Computed values

| Formula | Case | Functional | Remark | Result |
|---|---|---|---|---|
| Ta_6 cluster supported on a MoSe2 monolayer | lowest form found, unreacted with the surface | PBEsol | the same calculation in r2SCAN+rVV10 missed its lab check; rests on an intact structure that is metastable against reacting with the surface | energy released per atom when isolated adatoms aggregate into the cluster (positive if exothermic) 3.43 eV; energy per atom relative to the bulk metal 2.66 eV; per-atom atomisation energy of the adsorbed cluster into gas-phase atoms, leaving the clean slab 6.27 eV; E_4 + E_2 − EN (adsorbed clusters, N the total number of atoms) 6.53 eV; E_3 + E_3 − EN (adsorbed clusters, N the total number of atoms) 5.61 eV |
| Mg_4 on TiN(111):F, with F in all sites of the next N layer | lowest form found, unreacted with the surface | PBEsol | the same calculation in r2SCAN+rVV10 missed its lab check; an idealized termination | energy released per atom when isolated adatoms aggregate into the cluster (positive if exothermic) 0.49 eV; detachment energy of one atom to an isolated adatom 0.58 eV; energy per atom relative to the bulk metal 1.18 eV; per-atom atomisation energy of the adsorbed cluster into gas-phase atoms, leaving the clean slab 0.54 eV; E_2 + E_2 − EN (adsorbed clusters, N the total number of atoms) 0.86 eV |
| Mn_6/SiO2(101) (α-cristobalite, 2.4 OSiMe3 nm⁻², 2.4 OH nm⁻²) | lowest form found, unreacted with the surface | rev-vdW-DF2 | the same calculation in r2SCAN+rVV10 missed its lab check; an atom lies within the surface; may include a change of the surface itself; includes the cost of raising sunken adatoms to the surface; rests on an intact structure that is metastable against reacting with the surface; its magnetic state differs between methods | energy released per atom when isolated adatoms aggregate into the cluster (positive if exothermic) 1.33 eV; detachment energy of one atom to an isolated adatom 2.25 eV |
| manganese cluster of 3 atoms on Ru(0001) precovered with a complete H layer in fcc threefold hollows | lowest form found, unreacted with the surface | RPBE | the same calculation in r2SCAN+rVV10 missed its lab check; rests on an intact structure that is metastable against reacting with the surface | energy released per atom when isolated adatoms aggregate into the cluster (positive if exothermic) 0.33 eV; detachment energy of one atom to an isolated adatom 0.70 eV; per-atom atomisation energy of the adsorbed cluster into gas-phase atoms, leaving the clean slab 2.37 eV |
| Pd_6 cluster supported on a MoTe2 monolayer | lowest form found, unreacted with the surface | HSE06+D3(BJ)//r2SCAN+rVV10 | the same calculation in r2SCAN+rVV10 missed its lab check | energy released per atom when isolated adatoms aggregate into the cluster (positive if exothermic) 0.11 eV; per-atom atomisation energy of the adsorbed cluster into gas-phase atoms, leaving the clean slab 2.75 eV |
| Ti_3 cluster on the clean m-HfO2(-111) surface | lowest form found, unreacted with the surface | r2SCAN+rVV10 | this method missed its lab check; rests on an intact structure that is metastable against reacting with the surface | energy released per atom when isolated adatoms aggregate into the cluster (positive if exothermic) 0.74 eV; detachment energy of one atom to an isolated adatom 1.38 eV |